Computed values

crystal; symmetry; functional; mean atomic volume [Å3/atom]
InMgNiPt; F-43m; PET-OMAD-S (machine-learned potential); 15.4
C2GePb; P3m1; r2SCAN+rVV10; 15.2